First-principles data

* V$_{3}$Mn$_{2}$Rh (P4/mmm): r²SCAN Fermi-level density of states 0.62 per eV per atom